Calculated properties

## orthorhombic zinc cobalt iron oxide Zn3Co2Fe12O24 in Imm2
HSE06 results
theoretical band gap: 2.01 eV

## Rb4CePu3S8 in R-3m
HSE06 results
theoretical band gap: 2.39 eV

## hexagonal Sc-Mg-In compound ScMgIn in P63/mmc
r²SCAN results
theoretical band gap: 0.00 eV

## orthorhombic La5Si2Te2 in Cmce
r2SCAN+rVV10 results
theoretical band gap: 0.00 eV

## orthorhombic PuTcPH2 in Cmcm
HSE06 results
theoretical band gap: 0.00 eV

## ErAsO4 in I41/amd
r²SCAN results
remark: 4f levels left out
theoretical band gap: 4.81 eV

## monoclinic lithium strontium bromide LiSrBr3 in C2/c
HSE06 results
theoretical band gap: 5.57 eV

## triclinic AgNi2TeO6 in P1
HSE06 results
theoretical band gap: 1.30 eV

## monoclinic potassium sodium iron chloride K3Na3FeCl8 in C2/m
HSE06 results
theoretical band gap: 3.91 eV

## trigonal sodium lithium plutonium chloride NaLiPuCl6 in P-31c
HSE06 results
theoretical band gap: 2.73 eV

## hexagonal K3Nb3O6(BO3)2 in P-62m
HSE06 results
theoretical band gap: 3.47 eV

## trigonal cesium rubidium technetium fluoride CsRbTcF6 in P-31c
HSE06 results
theoretical band gap: 4.50 eV

## tetragonal RbAg2PS4 in I-42m
r²SCAN results
theoretical band gap: 1.61 eV

## C12H22CoO6 in P-1
HSE06 results
theoretical band gap: 3.75 eV

## orthorhombic La-Zr-Co compound LaZrCo10 in Pmmm
r²SCAN results
theoretical band gap: 0.00 eV

## trigonal thallium manganese neptunium chloride TlMnNpCl6 in P-31c
HSE06 results
theoretical band gap: 3.67 eV

## Sc2NiRu3 in R-3m
HSE06 results
theoretical band gap: 0.00 eV

## Ba6AuSe2I3 in C2/m
r2SCAN+rVV10 results
theoretical band gap: 0.00 eV

## orthorhombic Ag3BSe4 in Pmn21
HSE06 results
theoretical band gap: 0.00 eV

## monoclinic tin bromide SnBr4 in P21/c
HSE06 results
theoretical band gap: 3.65 eV

## trigonal TaMo2Te2Se4 in P3m1
HSE06 results
theoretical band gap: 0.00 eV

## monoclinic C13H15N3O2 in P21/m
HSE06 results
theoretical band gap: 2.71 eV

## KBeTiS3 in Cmcm
HSE06 results
theoretical band gap: 1.60 eV

## triclinic KAgS2O7 in P-1
HSE06 results
theoretical band gap: 4.96 eV